Computed values

formula & space group & case & method & remark & ionization potential [eV] \\
\hline
monoclinic magnesium calcium chloride Mg₂CaCl₆ & C2/m, #12 & sheet, 1-layer slab & PBEsol+D3(BJ) & - & 8.41 \\
BAs & P63/mmc & sheet, 1 layer & rev-vdW-DF2 & - & 5.06 \\
BN & - & (110) film, approximately 8 Å thick & HSE06 & - & 7.51 \\
rhombohedral Sb₂SeTe₂ & R3m, #160 & sheet, 1-layer slab & r2SCAN+D4 & doubtful & 5.58 \\
rhombohedral NiIBr & R3m, #160 & sheet, 1-layer slab & rev-vdW-DF2 & doubtful & 5.18 \\
rhombohedral potassium scandium oxide KScO₂(11-20) surface & R-3m, #166 & 8.0 Å thick film & HSE06 & - & 4.60 \\
monoclinic SnGeO₄(0 1 0) surface & P2₁/c, #14 & 5.0 Å thick film & PBE0@PBE & - & 9.31 \\
monoclinic hafnium zirconium titanium sulfide Hf₂ZrTiS₈ & P2/m, #10 & sheet, N = 3 layers & LDA & - & 6.39 \\